First-principles data

AlN (wurtzite), Hf content 6.25% of cation sites, compensating cation vacancies 2.08% of cation sites ((0001) film, +2% biaxial strain, one Al44Hf3N48 SQS, single-domain) was studied in r2SCAN+rVV10 (remark: not checked against measurements), where its elastic constant C11 equals 338 GPa, its elastic constant C12 equals 114 GPa, its elastic constant C13 equals 108 GPa, its elastic constant C33 equals 266 GPa and its elastic constant C44 equals 120 GPa.
HfO2 in the polar orthorhombic Pca2_1 structure with Al replacing 12.5% and Si replacing 6.25% of the cations, charge-balanced by vacancies on 3.12% of the O sites (stress-free, one Hf26Al4Si2O62 SQS, monodomain, 1 = long axis, 3 = polarization direction with fluorite as the nonpolar reference) was studied in HSE06 (remark: not checked against measurements; the polar phase is strongly distorted), where its elastic constant C11 equals 256 GPa, its elastic constant C22 equals 349 GPa, its elastic constant C33 equals 332 GPa, its elastic constant C23 equals 109 GPa, its elastic constant C13 equals 77 GPa and its elastic constant C12 equals 117 GPa.